Crystal  Symmetry  Functional  net magnetization [μB/atom]
Fe2MnSi3  Cmmm  HSE12s  1.2